{"compound": "amorphous Ga-Zn oxide (Ga:Zn = 1:2)", "system": "Ga atom (bonded to 4 O; 2.30 Å from the defect) at interstitial H (charge -1; as a hydroxyl; nearest metals Ga at 2.3 Å, Zn at 2.4 Å, Ga at 2.6 Å, Ga at 2.7 Å and Zn at 2.8 Å)", "method": "LAK on r2SCAN geometries", "remark": "such values missed their lab check; a learned potential made the glass; it may ionize in a larger cell; metals trap two of the electrons, and in HSE06 such forms are almost never as stable as charge +1", "C_Q (e²qQ/h) of ⁷¹Ga [MHz]": 10.3}
{"compound": "layered hexagonal (held flat) GaN with Mg on 12.5% of the cation sites and W on 4.17% of the cation sites", "system": "stress-free, one quasi-random Ga40Mg6W2N48 cell", "method": "HSE06 on r2SCAN+rVV10 geometries", "remark": "not checked against measurements", "valence band top measured from that of the wurtzite phase, using anion alignment [eV]": 0.31, "ΔCBM vs. wurtzite, anion alignment [eV]": 0.12}
{"compound": "amorphous GaZnO_x (Ga/Zn = 1/5)", "system": "Zn atom (bonded to 4 O; 2.92 Å from the defect) at an O vacancy (charge 0; the missing O was bonded to 4 Zn; nearest metals Zn at 1.5 Å, Zn at 1.7 Å, Zn at 2.4 Å, Zn at 2.9 Å and Zn at 3.0 Å)", "method": "DFT (r2SCAN)", "remark": "such values missed their lab check; a learned potential made the glass; includes a lasting rearrangement of the glass; the sign means little, as η is near 1", "nuclear quadrupole coupling constant C_Q of ⁶⁷Zn [MHz]": 44.2, "asymmetry parameter of the nuclear quadrupole interaction": 0.99}
{"compound": "Sn on Zn's site near the interface of amorphous Al2O3 on ZnO(11-20)", "system": "2.3 Å into the ZnO from interface 1", "method": "TASK", "remark": "one site in one model; a metastable level in HSE06; the same calculation in HSE06 missed its lab check", "(+2/+1) charge transition level above the VBM of ZnO [eV]": 2.05, "(+1/0) charge transition level above the VBM of ZnO [eV]": 1.59}
{"compound": "amorphous In-Ga-Zn-O (In:Ga:Zn = 1:4:1)", "system": "O atom (neighbours Ga at 1.99 Å (which has 4 O), Zn at 2.09 Å (4 O), In at 2.17 Å (5 O), Ga at 2.24 Å (6 O), In at 2.58 Å (5 O); 2.97 Å from the defect) at an O vacancy holding one H (charge 0; as H on metal; the missing O was bonded to 1 In, 1 Ga and 1 Zn; nearest metals In at 1.9 Å, Ga at 1.9 Å, Zn at 2.3 Å, Ga at 3.5 Å and Ga at 3.7 Å)", "method": "LAK on r2SCAN geometries", "remark": "a learned potential made the glass; it may ionize in a larger cell; this form is never the stable one in HSE06", "N_s↑ − N_s↓ in the atom's PAW sphere [electrons]": 0.014, "p-orbital spin population in the atom's PAW sphere [electrons]": 0.056}
{"compound": "CaMgSi2O6 with an amorphous structure", "system": "reaction Mg-O + NH3 → Mg-NH2 + H-O of one molecule with one Mg-O bond, at one 1.97 Å bond picked for a low product, with the attacked Mg bonded to 4 O, and the leaving O to 1 Si and 2 Mg at angles of 112° and 125° to the bond", "method": "rev-vdW-DF2 on r2SCAN+rVV10 geometries", "remark": "barely checked against measurements; a learned potential made the glass; other bonds change too; probably about 0.2 eV too low, to judge by coupled cluster on molecules; the search is unsure in glasses with a metal; includes the molecule's move from another atom, where it may react more easily; the attacked bond doesn't fully break", "activation energy relative to the molecule's lowest-energy state next to the bond [eV]": 1.46}
{"compound": "an extra Bi atom in amorphous Ta2N", "system": "relaxed from the largest voids, mean over sites", "method": "PBEsol on r2SCAN geometries", "remark": "the same calculation in r2SCAN missed its lab check; a learned potential made the glass; an estimate, as the glass settled further at some sites; single hops understate the barrier to diffusion", "saddle-point energy of the lowest-barrier hop relative to bulk Bi [eV]": 3.63}
{"compound": "rearranged form of amorphous Si3N4 with NH2 and NH", "system": "one impact of a neutral 25 eV He atom, incident along the normal, aimed at a point 0.1 Å from the highest Si atom, on a line that passes 0.60 Å from H 0.7 Å above the top and 0.66 Å from N at the top, slab at 0 K", "method": "r2SCAN molecular dynamics", "remark": "one trajectory, not a mean; a learned potential made the glass", "max. He depth relative to the highest host atom (positive below, negative above) [Å]": 0.16, "smallest projectile–H internuclear distance during the collision [Å]": 0.83, "smallest projectile–N internuclear distance during the collision [Å]": 1.13, "smallest projectile–Si internuclear distance during the collision [Å]": 1.91, "maximum Si recoil energy in the slab [eV]": 0.67, "maximum N recoil energy in the slab [eV]": 4.78}